DFT results

formula  symmetry  case  theory  remark  result
WMoSSe3  #31  ultrathin sheet, 3-layer  LDA  -  hole conductivity effective mass (directional harmonic mean) 1.016 m0
InTe  P-6m2  sheet, 3 layers  PBE+D3(BJ)  -  hole conductivity effective mass (directional harmonic mean) 0.905 m0
Al2CS  #156  -  PBE  doubtful  hole conductivity effective mass (directional harmonic mean) 0.525 m0
HfSnSi2O8  #119  -  r²SCAN+rVV10  -  hole conductivity effective mass (directional harmonic mean) 2.323 m0
HfZrS4  P21/m  sheet, 1 layer  vdW-DF  -  hole conductivity effective mass (directional harmonic mean) 0.262 m0
ZrGe2Si3N8  R-3m  -  PBEsol  -  hole conductivity effective mass (directional harmonic mean) 0.496 m0; excess enthalpy over a mechanical mixture of R-3m Ge3Si3N8 and R-3m Zr3Si3N8 86.17 meV per atom
Ga4AlP4N  #8  -  r2SCAN  -  hole conductivity effective mass (directional harmonic mean) 0.373 m0
Rb2CdI2Cl2  #139  -  PBEsol  doubtful  hole conductivity effective mass (directional harmonic mean) 3.047 m0
rhombohedral GaLaO3  #167  -  PBE  doubtful  hole conductivity effective mass (directional harmonic mean) 1.374 m0
Ga2TeSe  #164  -  PBE+D3(BJ)  -  hole conductivity effective mass (directional harmonic mean) 0.130 m0
Sc2AlInN4  #47  -  PBE  -  hole conductivity effective mass (directional harmonic mean) 0.395 m0; Voigt–Reuss–Hill shear modulus 136.0 GPa; Young's modulus E in the Hill approximation 329.7 GPa; ω_max(Γ) of the simulation cell 633.3 cm⁻¹; ν (Hill average) 0.212; isotropic aggregate V_P 8.387 km/s
Sr2OsH6  Fm-3m  -  r²SCAN+SOC  -  hole conductivity effective mass (directional harmonic mean) 5.538 m0